Compound & Space group & System & Theory & Remark & Result \\
\hline
monoclinic HfO2 & No. 14 & C substitutional on O adjacent to H at an interstitial site, O site type: 4 × Hf at mean 2.20 Å, spin polarization 1 μB at q = -2 and 0 μB at q = -3 & r2SCAN meta-GGA & one charge is never the lowest (negative U); the pair isn't bound at some charges; the host also self-traps holes; such barriers missed their lab check, and real ones can be far lower & Marcus capture barrier (hole capture at charge -3) 0.65 eV \\
Si-I & - & substitutional Ag adjacent to H at an interstitial site, net magnetization 1 μB (q = -1), 0 μB (q = -2) & r2SCAN meta-GGA & one charge would lose its carrier to a band; this level is far from its measurements; such barriers missed their lab check, and real ones can be far lower & Marcus capture barrier (electron capture at charge -1) 0.17 eV \\